First-principles data

rev-vdW-DF2 predicts that an ordered monolayer of the amine C4H11N (R-NH2 → RNH2*, R = butyl) on adsorbate-free Ru(0001) surface (5.29 molecules per square nanometre, with 1 in the computational cell) (remark: this kind of calculation missed its lab check) has a film thickness from the topmost atom of the uncoated substrate to the topmost atom of the monolayer, ignoring hydrogen of 7.2 Å.
ωB97M-V//r2SCAN+rVV10 predicts that the reaction O-H* + HfCpCl3 → O-HfCl3* + CpH (HfCpCl3 = trichloro(cyclopentadienyl)hafnium) at a full inhibitor layer of (dimethylamino)trimethylsilane (bound by SiMe3(NMe2) + H* → SiC3H9* + C2H7N; 2.8 per nm²) on amorphous SiO2 with 4.1 OH per nm² (1.45 nm² cell) (remark: not checked against measurements; one patch of a glass that a learned potential made; the slab has a lower form) has a reaction energy to the adsorbed products, relative to the separated reactants of 1.43 eV and an E(separated products) − E(separated reactants) of 0.32 eV.
r²SCAN predicts that an O atom (bonded to 4 Zn; 3.17 Å from the defect) at interstitial H (charge -1; as a hydroxyl; nearest metals Zn at 2.4 Å, Zn at 2.4 Å, Zn at 2.6 Å, Zn at 2.6 Å and Zn at 3.3 Å) in amorphous gallium zinc oxide with an atomic Ga:Zn ratio of 1:5 (remark: such values missed their lab check; a learned potential made the glass; it may ionize in a larger cell; metals trap two of the electrons, and in HSE06 such forms are almost never as stable as charge +1; includes a lasting rearrangement of the glass) has a ¹⁷O C_Q of 2.90 MHz and an EFG tensor asymmetry of 0.67.
RPBE predicts that interstitial O at the metastable form of the coincidence interface of tetragonal MoSi2(110) with O-terminated α-quartz SiO2(0001) (1.59 nm² of interface per solute atom, surface cell ratio 9:7, relative rotation 19°, residual SiO$_{2}$ strain 4.4% / 4%) (remark: not checked against measurements; an idealized interface, with no sites tried inside the SiO2; the partner has distorted; the clean interface may be only metastable) has an E$_{seg}$,min (bulk interstitial reference in MoSi$_{2}$, negative = bound) of -5.00 eV.
r²SCAN gives an O atom (bonded to 2 In and 2 Zn; 3.90 Å from the defect) (the lower in coupling of 2 such) at an O vacancy holding one H (charge -1; as H on metal; the missing O was bonded to 1 In and 3 Zn; nearest metals In at 1.4 Å, Zn at 1.8 Å, Zn at 2.1 Å, Zn at 2.7 Å and Zn at 3.3 Å) in amorphous indium zinc oxide with an atomic In:Zn ratio of 1:3 (remark: such values missed their lab check; a learned potential made the glass; it may ionize in a larger cell; metals trap two of the electrons, and in HSE06 such forms are almost never as stable as charge +1; the sign means little, as η is near 1) a ¹⁷O C_Q of -2.63 MHz and an EFG tensor asymmetry of 0.98.
r2SCAN + T-matrix predicts that the silicon monovacancy (V_Si) in diamond cubic elemental silicon (charge state +2) (remark: not checked against measurements; the change in the bonds probably reaches beyond the atoms calculated; a lower structure may have been missed; this charge state may not be the stable one; rough, as an atom is too loosely held to be harmonic; sensitive to a small gap between the defect's levels) has a phonon-scattering resonance frequency f$_{res}$ of 2.3 THz.
PBE0-D3(BJ)/SMD//B3LYP-D4 with no outer waters and a literature proton hydration energy gives the aqueous half-reaction [MoOF4(H2O)]⁻ + e⁻ ⇌ [MoF4(OH)2]²⁻ (remark: the same calculation in ωB97M-V/SMD missed its lab check; the method's mean absolute error on like measurements is 0.38 V) a standard reduction potential on the SHE scale of -0.93 V.
PBEsol on rescaled r2SCAN geometries predicts that a free-standing (100) nanofilm (thickness 3.07 nm) of nickel monosilicide in Pnma, #62 (48-atomic-layer slab, both surfaces Si-terminated, unrelaxed spacing of 0.87 Å to the subsurface Ni layer, T = 300 K, transport along [001]) (remark: not checked against measurements) has a ballistic-limit G/W of 15.7 G₀/nm, an area-normalized ballistic conductance of 0.398 ×10¹⁵ S/m², a (G$_{bal}$/A)/(G$_{bal}$/A)_bulk of 0.778 and a relative conductivity σ/σ$_{bulk}$ (constant-τ approximation, same τ for both) of 0.539.
scalar-relativistic LDA predicts that an isolated neutral Tc–Tl atom pair (lowest state found, E(AB) − E(A) − E(B)) (remark: not checked against measurements; lacks spin-orbit coupling, which matters here) has a pair potential V(r) at r = 1.8 Å of 7.788 eV, a pair potential V(r) at r = 2 Å of 1.286 eV, a pair potential V(r) at r = 2.2 Å of -1.366 eV and a pair potential V(r) at r = 2.4 Å of -2.239 eV.
HSE predicts that interstitial H near the interface of monoclinic HfO2(001) on amorphous SiO2 (2.3 Å into the monoclinic HfO2 from interface 2, bonded to 1 O at charge +1, bonded to 2 Hf at charge -1) (remark: one site in one model; shallow levels aren't counted; its depth differs with its charge) has a stable charge state with the Fermi level at the VBM of monoclinic HfO$_{2}$ of 1 e and a q$_{stable}$ (E$_{F}$ at CBM of m-HfO$_{2}$) of -1 e.
r2SCAN+rVV10 gives dicarbonyl(methylcyclopentadienyl)(nitrosyl)molybdenum adsorbed on a full inhibitor layer of acetic acid (bound by AcOH → C2H3O* + O* + ½ H2; 3.9 per nm²), less one molecule per cell, on Mo(110) (clean surface) (in-plane cell area 1.54 nm²) (remark: not checked against measurements) a molecular adsorption energy (negative if bound) of -2.69 eV.
HSE06-D3(BJ)//r2SCAN+rVV10 predicts that the etch step (*N)3Si(NH2) + HF(g) + NH3(g) → (*N)2SiF(NH2) + *NH + NH3(g) (HF breaking the Si-N back bond, with NH3 as the proton's relay) on amorphous Si3N4 with 4.3 NH2 and 4.3 NH per nm² (at the Si that starts bonded to N at 1.72, N at 1.75, N at 1.77 and N at 1.77 Å, whose 1.77 Å bond breaks, 1.16 nm² cell) (remark: r2SCAN+rVV10 missed its lab check on barriers; its edge-sharing tetrahedra may be unusually reactive; one patch of a glass that a learned potential made; one site of one small amorphous model; the surface is metastable, as it has a lower form) has an intrinsic activation barrier (referenced to the adsorbed reactants) of 2.06 eV, a transition-state energy relative to the separated reactants of 0.73 eV and a reverse activation barrier with respect to the adsorbed final state of 2.18 eV.